First-principles data

monoclinic SnTaNbO6 in Cm, no. 8 was studied in SevenNet-l3i5 (machine-learned potential) (remark: without LO-TO splitting), where its ω_max(Γ) equals 796 cm⁻¹.